Relaxed structures from a DFT study of these cases:
- In in place of one N atom in the top plane of the TiN(100) surface
- In in place of one N atom 4.3 Å below the TiN(100) surface

They can include metastable forms, forms that only their symmetry keeps from distorting, and reference structures, such as a clean host or a free molecule. Many lattices were held, and may come from another functional. Learned potentials proposed many of the starting structures, and made any amorphous part.

A slab (1 In, 47 N and 48 Ti atoms), relaxed in rev-vdW-DF2 with the first 32 atoms held:
96
Lattice="8.4645 0 0 0 8.4645 0 0 0 24.1" pbc="T T F"
N 0 0 5.5
Ti 2.116 0 5.5
N 4.232 0 5.5
Ti 6.348 0 5.5
Ti 0 2.116 5.5
N 2.116 2.116 5.5
Ti 4.232 2.116 5.5
N 6.348 2.116 5.5
N 0 4.232 5.5
Ti 2.116 4.232 5.5
N 4.232 4.232 5.5
Ti 6.348 4.232 5.5
Ti 0 6.348 5.5
N 2.116 6.348 5.5
Ti 4.232 6.348 5.5
N 6.348 6.348 5.5
Ti 0 0 7.616
N 2.116 0 7.616
Ti 4.232 0 7.616
N 6.348 0 7.616
N 0 2.116 7.616
Ti 2.116 2.116 7.616
N 4.232 2.116 7.616
Ti 6.348 2.116 7.616
Ti 0 4.232 7.616
N 2.116 4.232 7.616
Ti 4.232 4.232 7.616
N 6.348 4.232 7.616
N 0 6.348 7.616
Ti 2.116 6.348 7.616
N 4.232 6.348 7.616
Ti 6.348 6.348 7.616
N 0 0 9.734
N 4.232 0 9.739
Ti 0 2.116 9.718
N 2.116 2.116 9.738
Ti 4.232 2.116 9.72
N 6.349 2.116 9.739
N 0 4.232 9.734
Ti 2.114 4.234 9.724
N 4.232 4.233 9.738
Ti 6.351 4.235 9.725
Ti 0 6.348 9.744
N 2.116 6.348 9.734
Ti 4.232 6.348 9.718
N 6.348 6.349 9.734
Ti 2.114 8.462 9.724
Ti 6.351 8.462 9.725
N 2.118 0.002 11.816
N 6.347 0.002 11.816
N 0 2.116 11.814
N 4.232 2.116 11.803
N 2.118 4.231 11.816
N 6.347 4.231 11.816
N 0 6.349 11.831
N 4.232 6.349 11.814
Ti 0 0.009 11.859
Ti 4.232 0.013 11.863
Ti 2.129 2.116 11.863
Ti 6.336 2.116 11.863
Ti 0 4.224 11.859
Ti 4.232 4.22 11.863
Ti 2.125 6.349 11.859
Ti 6.34 6.349 11.859
Ti 0 2.116 13.903
Ti 4.232 2.116 13.889
Ti 2.081 4.268 13.922
Ti 6.384 4.268 13.922
Ti 0 6.349 13.865
Ti 4.232 6.349 13.903
Ti 2.081 8.429 13.922
Ti 6.384 8.429 13.922
N 0 0.001 13.988
N 4.232 0.005 13.962
N 2.121 2.116 13.962
N 6.344 2.116 13.962
N 0 4.231 13.988
N 4.232 4.228 13.962
N 2.117 6.348 13.988
N 6.348 6.349 13.988
Ti 4.232 0.036 15.936
Ti 2.152 2.116 15.936
Ti 6.313 2.116 15.936
Ti 4.232 4.197 15.936
Ti 0 0.131 15.992
Ti 0 4.101 15.992
Ti 2.247 6.349 15.992
Ti 6.218 6.348 15.992
N 2.117 0 16.096
N 6.348 0 16.096
N 0 2.116 16.122
N 4.232 2.116 16.112
N 2.116 4.232 16.096
N 6.348 4.232 16.096
N 4.232 6.348 16.122
In 0 6.349 17.931

A slab (1 In, 47 N and 48 Ti atoms), relaxed in rev-vdW-DF2 with the first 32 atoms held:
96
Lattice="8.4645 0 0 0 8.4645 0 0 0 24.1" pbc="T T F"
N 0 0 5.5
Ti 2.116 0 5.5
N 4.232 0 5.5
Ti 6.348 0 5.5
Ti 0 2.116 5.5
N 2.116 2.116 5.5
Ti 4.232 2.116 5.5
N 6.348 2.116 5.5
N 0 4.232 5.5
Ti 2.116 4.232 5.5
N 4.232 4.232 5.5
Ti 6.348 4.232 5.5
Ti 0 6.348 5.5
N 2.116 6.348 5.5
Ti 4.232 6.348 5.5
N 6.348 6.348 5.5
Ti 0 0 7.616
N 2.116 0 7.616
Ti 4.232 0 7.616
N 6.348 0 7.616
N 0 2.116 7.616
Ti 2.116 2.116 7.616
N 4.232 2.116 7.616
Ti 6.348 2.116 7.616
Ti 0 4.232 7.616
N 2.116 4.232 7.616
Ti 4.232 4.232 7.616
N 6.348 4.232 7.616
N 0 6.348 7.616
Ti 2.116 6.348 7.616
N 4.232 6.348 7.616
Ti 6.348 6.348 7.616
Ti 2.116 0 9.746
N 4.233 -0.001 9.742
Ti 6.35 0.007 9.719
N 8.462 0.002 9.733
N 2.116 2.115 9.732
Ti 4.239 2.114 9.724
N 6.347 2.118 9.734
Ti 8.458 2.115 9.719
N 0.001 4.232 9.742
Ti 2.116 4.23 9.73
Ti 6.351 4.226 9.724
Ti 0 6.349 9.746
N 2.116 6.349 9.72
Ti 4.235 6.349 9.73
N 6.35 6.348 9.732
N 4.233 4.232 9.75
N 2.121 -0.001 11.835
N 6.347 0.007 11.815
Ti 2.129 2.129 11.845
N 4.236 2.115 11.822
Ti 6.333 2.132 11.848
N 8.458 2.118 11.815
N 2.123 4.23 11.84
N 6.351 4.229 11.822
N 0.001 6.344 11.835
Ti 2.141 6.325 11.766
N 4.235 6.342 11.839
Ti 6.336 6.336 11.845
Ti 4.216 4.249 11.896
Ti 0.024 4.25 11.885
Ti 0.016 8.449 11.873
Ti 4.215 8.441 11.884
Ti 2.088 0.038 13.852
Ti 0.022 2.089 13.905
Ti 4.186 2.095 13.927
N 6.332 2.133 13.947
Ti 6.37 4.279 13.927
Ti 8.427 6.378 13.853
Ti 6.376 8.443 13.905
N 2.109 2.085 14
Ti 2.104 4.137 13.963
N 0.012 4.236 13.986
N 4.231 4.234 13.993
Ti 4.329 6.361 13.963
N 6.38 6.357 14
N 0.008 8.457 13.994
N 4.229 8.453 13.986
Ti 6.278 2.187 15.915
Ti 4.357 0.002 15.971
N 6.286 0.097 16.038
Ti 8.327 0.138 16.05
N 8.368 2.179 16.038
Ti 8.463 4.109 15.972
Ti 4.263 4.202 15.966
In 2.093 6.372 16.029
Ti 2.117 2.057 16.087
N 4.196 2.084 16.143
N 2.112 4.071 16.136
N 6.381 4.27 16.143
Ti 6.409 6.348 16.087
N 4.395 6.354 16.136
N 1.548 0.466 17.31
N 8 6.917 17.309
Ti 0.996 7.47 18.236

A slab (1 In, 47 N and 48 Ti atoms), relaxed in rev-vdW-DF2 with the first 32 atoms held:
96
Lattice="8.4645 0 0 0 8.4645 0 0 0 24.1" pbc="T T F"
N 0 0 5.5
Ti 2.116 0 5.5
N 4.232 0 5.5
Ti 6.348 0 5.5
Ti 0 2.116 5.5
N 2.116 2.116 5.5
Ti 4.232 2.116 5.5
N 6.348 2.116 5.5
N 0 4.232 5.5
Ti 2.116 4.232 5.5
N 4.232 4.232 5.5
Ti 6.348 4.232 5.5
Ti 0 6.348 5.5
N 2.116 6.348 5.5
Ti 4.232 6.348 5.5
N 6.348 6.348 5.5
Ti 0 0 7.616
N 2.116 0 7.616
Ti 4.232 0 7.616
N 6.348 0 7.616
N 0 2.116 7.616
Ti 2.116 2.116 7.616
N 4.232 2.116 7.616
Ti 6.348 2.116 7.616
Ti 0 4.232 7.616
N 2.116 4.232 7.616
Ti 4.232 4.232 7.616
N 6.348 4.232 7.616
N 0 6.348 7.616
Ti 2.116 6.348 7.616
N 4.232 6.348 7.616
Ti 6.348 6.348 7.616
Ti 4.232 2.116 9.52
Ti 0 2.116 9.713
Ti 2.111 4.238 9.748
Ti 6.355 4.238 9.748
Ti 0 6.348 9.732
Ti 4.232 6.348 9.713
Ti 2.11 8.458 9.748
Ti 6.355 8.459 9.748
N 0 0 9.772
N 2.106 2.116 9.753
N 6.359 2.116 9.752
N 0 4.232 9.772
N 4.232 4.243 9.752
N 2.116 6.349 9.772
N 6.348 6.349 9.772
N 4.232 8.454 9.752
N 0 2.116 11.859
In 4.233 2.116 11.916
N 2.103 4.246 11.893
N 6.362 4.246 11.893
Ti 0 4.265 11.93
N 0 6.348 11.874
Ti 2.083 6.348 11.93
N 4.232 6.348 11.859
Ti 6.381 6.348 11.93
Ti 0 8.432 11.93
N 2.103 8.451 11.893
N 6.362 8.451 11.893
Ti 1.869 2.116 11.969
Ti 6.596 2.115 11.969
Ti 4.232 4.48 11.969
Ti 4.232 8.217 11.97
Ti 2.128 0.011 14.016
Ti 6.337 0.011 14.016
Ti 2.128 4.22 14.016
Ti 6.337 4.22 14.016
Ti 0 6.348 14.012
Ti 0 2.116 14.081
N 2.102 2.115 14.103
N 6.363 2.115 14.102
N 0 4.237 14.059
N 4.232 4.246 14.102
N 2.111 6.348 14.059
Ti 4.233 6.348 14.081
N 6.354 6.348 14.059
N 4.232 8.45 14.103
N 0 8.458 14.059
Ti 4.232 2.115 14.342
Ti 0 4.257 16.044
Ti 2.091 6.348 16.044
Ti 6.374 6.348 16.044
Ti 0 8.439 16.044
Ti 2.092 2.115 16.108
Ti 6.373 2.115 16.108
Ti 4.232 4.256 16.108
Ti 4.232 8.44 16.108
N 0 2.116 16.232
N 2.105 4.243 16.231
N 6.36 4.243 16.231
N 0 6.348 16.209
N 4.232 6.348 16.232
N 2.105 8.453 16.231
N 6.36 8.453 16.231
N 4.232 2.116 16.391
